First-principles data

Compound, System, Method, Remark, Result
"Ge(100)-(2×1) slab fully Br-capped at the dimers, one Br per dimer atom", "etch step (*Ge)2GeBr2 + Br(g) → (*Ge)GeBr3 + *Ge• (Br• breaking the Ge-Ge back bond; once the site has reacted with 1 Br2), 1.28 nm² cell", rev-vdW-DF2//r2SCAN+rVV10, not checked against measurements; includes the strain of a crowded layer; one ligand starts as a bridge to another atom; without the halogen atom's spin-orbit coupling, "adsorption energy of the reactant in the initial state, negative when bound -0.61 eV"
"SiO2(101) (α-cristobalite, 4.9 single silanols/nm²)", "reaction O-TaCl4* + H2 → O-TaHCl3* + HCl (co-reactant's ligand exchange; following O-H* + TaCl5 → O-TaCl4* + HCl; the grafted Ta is bonded to one O and one OH of the surface), 1.63 nm² cell", HSE06-D3(BJ)//r2SCAN+rVV10, not checked against measurements, pre-reaction adsorption energy (negative = energetically favorable) -0.12 eV; reaction energy from separated reactants to separated products 1.17 eV; reaction energy from separated reactants to separated products at the most favorable site found 1.10 eV; reaction energy from isolated reactants to adsorbed products (before desorption) 0.88 eV; energy required to desorb the gaseous product 0.30 eV
uncovered (010) surface of beta-phase Ga2O3, "etch step CH3F(g) → CH3 (on 1 O) + F (on 2 Ga), with the surface's Ga-O parted (CH3F breaking its C-F bond), 1.37 nm² cell", RPBE//r2SCAN+rVV10, "not checked against measurements; the surface is metastable, as it has a lower form", energy of adsorption before reaction (negative = favourable) -0.21 eV; reaction energy from separated reactants to product -1.45 eV
hydrogen-covered InN(000-1), "reaction NH2(g) + H* → NH3(g) (abstraction by a radical) at a surface N atom, H on three top atoms in four, 1.30 nm² cell", HSE06-D3(BJ)//r2SCAN+rVV10, not checked against measurements, "ΔE_ads before reaction (negative if bound) -0.59 eV; reaction energy from separated reactants to separated products -0.07 eV; reaction energy from separated reactants to adsorbed products, before desorption -0.53 eV; ΔE_des of the gaseous product 0.46 eV"
"β-Si3N4 (0001) surface with NH2 and NH densities of 6.0 and 6.0 nm⁻², respectively", "reaction N-H* + Fe(iPr-amd)2 → N-Fe(iPr-amd)* + HiPr-amd (first ligand exchange; iPr-amd = N,N'-diisopropylacetamidinato), 1.50 nm² cell", r2SCAN+rVV10, not checked against measurements, "ΔE_ads before reaction (negative if bound) -0.95 eV; reaction energy from separated reactants to separated products 0.30 eV; reaction energy at the most stable site found, from separated reactants to separated products -0.04 eV; reaction energy from separated reactants to adsorbed products, before desorption -0.53 eV; ΔE_des of the gaseous product 0.83 eV"
LaF3(0001), "ligand transfer F* + GeCl4 → Cl* + GeFCl3, which hands Cl to a top La atom (originally bonded to 9 F), 1.33 nm² cell", r2SCAN+rVV10, not checked against measurements; other bonds change too, "adsorption energy of the reactant in the initial state, negative when bound -0.70 eV; reaction energy from the separated reactants to the separated products -0.08 eV; reaction energy from the separated reactants to the adsorbed products, before desorption -1.04 eV; energy change on desorption of the gaseous product 0.96 eV"
"(NH2 + H)/Si(100)-(2×1) (one pair on each dimer, every NH2 on the same side of the row)", "etch step (*Si)2(*SiH)Si(NH2) + HBr(g) → (*Si)2SiBr(NH2) + *SiH2 (HBr breaking the Si-Si dimer bond), 1.18 nm² cell", RPBE//r2SCAN+rVV10, not checked against measurements; a proton is already shared or passed in the adsorbed state, energy of adsorption before reaction (negative = favourable) -0.50 eV
bare Co(0001) surface, "reaction Cu(acac)2 → Cu(acac)* + acac* (dissociative adsorption), 0.84 nm² cell", RPBE//r2SCAN+rVV10, not checked against measurements; a bond of the adsorbed molecule has already changed, ΔE_ads before reaction (negative if bound) 0.66 eV